Computed values

[r2SCAN] Mn₂NiZn in Fm3̄m: magnetization M = 2.05 μB/atom